crystal & symmetry & system & functional & remark & length of the most stretched V–N bond at 0% tensile strain [Å] & length of the most stretched V–N bond at 1% tensile strain [Å] & length of the most stretched V–N bond at 2.5% tensile strain [Å] & length of the most stretched V–N bond at 5% tensile strain [Å] & length of the most stretched V–N bond at 7.5% tensile strain [Å] & length of the most stretched V–N bond at 10% tensile strain [Å] \\
\hline
vanadium(III) nitride & Fm-3m & under uniaxial tension along [100], all other stress components relaxed & DFT-r2SCAN & in r2SCAN the structure is unstable, or nearly so, even before it's strained; run without spin, though a magnetic state lies lower at the highest stress & 2.050 & 2.070 & 2.101 & 2.152 & 2.203 & 2.255 \\